Simulation summary

- InB3P4 (P-4m2, tetragonal): DFT (LDA) density of states within about 0.4 eV of the Fermi level 0.119 states/eV per atom
- Zr6AlTe2 (P31m, trigonal), Te_i⁰, 27-site supercell: DFT-HSE06 density of states within about 0.4 eV of the Fermi level 0.542 states/eV per atom
- AgCuIn4 (Cccm), neutral Cu interstitial, 36-atom cell: HSE03 density of states within about 0.4 eV of the Fermi level 0.310 states/eV per atom
- TiAl2 (Cmmm), Si substituting for Al (site 1 of 3), 1 in 24: DFT-PBEsol density of states within about 0.4 eV of the Fermi level 0.471 states/eV per atom
- Y8ZnTe4Se3 (R-3m, rhombohedral), Te_i⁰, 32-site supercell: DFT-r2SCAN density of states within about 0.4 eV of the Fermi level 0.448 states/eV per atom
- Ti4Fe3Pd (P4/mmm, tetragonal): DFT (LDA) density of states within about 0.4 eV of the Fermi level 0.962 states/eV per atom, spin polarisation near the Fermi level 13.52 %, largest spin moment on one atom 0.545 μB
- PdAu3 (Pmm2, orthorhombic), v_Au⁰ (site 1 of 3), 32-site supercell: DFT (LDA) density of states within about 0.4 eV of the Fermi level 0.397 states/eV per atom
- Y2NiAl8 (P4/mmm, tetragonal), Al_Y⁰, 33-site supercell: rMS-RPBEl density of states within about 0.4 eV of the Fermi level 0.336 states/eV per atom
- L12 Ag3In, Ni_Ag, dopant: Ni, 4.17%: DFT-r2SCAN (remark: doubtful) density of states within about 0.4 eV of the Fermi level 0.331 states/eV per atom
- TaTi2SnSe8 (P3m1, trigonal), Bi_Ti (site 2 of 2), dopant: Bi, 25%: r²SCAN+rVV10+SOC density of states within about 0.4 eV of the Fermi level 0.362 states/eV per atom
- Y25Sb5Se18Cl2 (C2), close pair: DFT-r2SCAN density of states within about 0.4 eV of the Fermi level 0.480 states/eV per atom
- Pt9AuCu2 (P4/mmm, tetragonal), v_Pt⁰ (site 2 of 4), 48-site supercell: DFT-HSE06 density of states within about 0.4 eV of the Fermi level 0.610 states/eV per atom